formula; system; method; remark; isotropic hyperfine parameter a for ¹¹B [MHz]; A_dip(¹¹B) (A∥ = A_iso + 2A_dip) [MHz]
c-BN; Cr-for-B substitution, charge 0, spin 3/2, about C2v symmetry, nucleus: B with 4 N at 1.53 to 1.58 Å, 2.66 Å from the atom with the most spin, mean of 4 alike; r2SCAN on HSE06 geometries; in a test radical the isotropic part was over 25% off the all-electron value; 6.97; 1.25